Calculated properties

crystal; space group; method; remark; result
CaYNi2As2; P-3m1, no. 164; DFT (PBEsol); -; "density of states within about 0.2 eV of the Fermi energy 0.471 states/eV per atom; VRH shear modulus G 48.35 GPa; modulus of elasticity (Hill average) 124.3 GPa; C11 201.6 GPa; C12 102.1 GPa; C13 50.59 GPa"
Be2CdHgTe4; I-4; DFT (PBEsol); doubtful; "average electronic part of the relative permittivity 9.519; mean long-wavelength refractive index 3.085"